GGA-PBEsol predicts that Sm2CrMoO8 (space group I-4m2) (+4.5% strain along the [001] axis, no transverse cell relaxation) has a total magnetic moment per atom of 1.00 μB/atom.

PET-OMat-S (machine-learned potential) gives Nb5WCo4 (space group P4/mmm) (remark: doubtful: it relaxed to a cell whose proportions differ from the given one's by over 8%) a volume per atom of 15.3 Å³/atom.

PBEsol+D3(BJ) predicts that SiCl4 (space group I-43m) (at a pressure of 0.5 GPa) has a mh* (harmonic average over directions) of 2.219 m_e.

GGA-PBEsol gives MnPd4Cu (space group P-1) an average DOS within approximately ±0.4 eV of the Fermi level of 0.825 states/eV per atom and a highest spin moment of any atom of 3.791 μB.

r²SCAN gives Ba2SnTiO6 (space group Fm-3m) a ΔE relative to P4/mmm of -7.05 meV/atom.

HSE06@PBE gives BAlN2 (space group Pca2_1) (biaxial ε∥ = -1.5%, (001) plane) a calculated band gap of 6.08 eV.

LAK predicts that Ba2MgAg3Sn4 (space group P-4m2) (remark: doubtful: it includes the strain energy of another functional's geometry) has a formation enthalpy of -0.30 eV atom⁻¹.

GGA-PBEsol gives Mg4SSe2Te (space group C2) a 50th-percentile optical transition energy of 5.730 eV and an energy relative to the ordered I-42m structure of 5.471 meV/atom.